| formula | system | functional | remark | result |
|---|---|---|---|---|
| a Si dangling bond (backed by three Si) near the interface of HfO2 on Si(001) | 0.6 Å into the Si from interface 1, the upper (001) face of Si against HfO2, total charge 0, reaction: Si-H + NH3 → Si-NH2 + H2 | r2SCAN+rVV10 | one path at one site in one model; the bonds that change differ from those named; not checked against measurements | energy of the initial state relative to the neutral passivated site alone and NH3 in the gas 0.41 eV; energy of the transition state relative to the neutral passivated site alone and NH3 in the gas 0.75 eV; energy of the final state relative to the neutral passivated site alone and NH3 in the gas 0.22 eV |
| undercoordinated Si atom (two bonds to O, one to Si, one dangling) near the boundary between SiO2 and the (110) surface of Si0.75Ge0.25 strained to a Si substrate | 1.4 Å into the amorphous SiO2 from interface 1, total charge 0, reaction: Si-H + NH3 → Si-NH2 + H2 | hybrid DFT (HSE06) | one path at one site in one model; an end point may not be fully relaxed; the path dips below its start; not checked against measurements | energy of the initial state relative to the neutral passivated site alone and NH3 in the gas 0.49 eV |